Y₂FeCo₂ (010) surface [Cmce, no. 64]; r²SCAN; γ_surf: 1.3 J m-2
MnRhBi3 [Cmmm]; r²SCAN; magnetization M: 0.0 μB per atom
CoF₃ (cobalt trifluoride) [R-3c, no. 167], (10-10) surface plane; r²SCAN; γ_surf: 0.5 J m-2
Zr4MnCu [I422], (312) surface; r²SCAN; γ_surf: 1.7 J m-2
Sr₃B₂N₄ [Pm-3m, no. 221]; r²SCAN; volume per atom: 16 Å3/atom
ErCuIn [P-62m, no. 189]; r²SCAN; volume per atom: 20 Å3/atom
Li₂BeI₄ [I-4, no. 82]; r2SCAN+rVV10; volume per atom: 32 Å3/atom
CaSb₂F₈ [C2, no. 5]; r2SCAN+rVV10; formation energy per atom: -2.9 eV per atom
K₂HfF₆ (potassium hexafluorohafnate) [Fm-3m, no. 225]; r²SCAN; crystal density: 4.00 g cm⁻³; energy above the lowest-energy combination of other phases: 92 meV per atom; energy of cohesion: 5.10 eV per atom; vs measured: K2HfF6 (C2/c): density 4.76 g/cm³
Cu2HgSiTeS3 [Cm]; r²SCAN; modulus of rigidity: 27 GPa; E: 71 GPa
Rb₃CoBr₅ [Pnma, no. 62]; r2SCAN+U+rVV10; calculated minimum direct energy gap: 3.18 eV
Sr₃MnTiO₇ [I4mm, no. 107]; r²SCAN; incompressibility: 154 GPa